harmonic transition-state theory on optB88-vdW//rev-vdW-DF2 run on the reaction CH2CO* + O* → CHCO* + OH* on Ru(10-11) (remark: the same calculation in rev-vdW-DF2 missed its lab check on barriers) finished: log10 of the forward rate constant in s⁻¹ at 200 °C, per site at unit coverages = -0.9, log10 of the forward rate constant in s⁻¹ at 300 °C, per site at unit coverages = 1.6, log10 of the forward rate constant in s⁻¹ at 400 °C, per site at unit coverages = 3.4, log10 of the backward rate constant in site⁻¹ s⁻¹ at 300 °C and unit coverages = 4.7
harmonic transition-state theory on r2SCAN+rVV10//rev-vdW-DF2 run on elementary step CH2NH* + * → CH2N* + H* on Mo(110) (remark: the same calculation in rev-vdW-DF2 missed its lab check on barriers) finished: log10 of the rate constant of the forward reaction in s⁻¹ at 200 °C = 2.9, log10 of the rate constant of the forward reaction in s⁻¹ at 300 °C = 4.8, log10 of the rate constant of the forward reaction in s⁻¹ at 400 °C = 6.1, log10 of the backward rate constant in site⁻¹ s⁻¹ at 300 °C and unit coverages = -1.4, log10 of the reaction probability per gas-surface collision at 300 °C = 0.0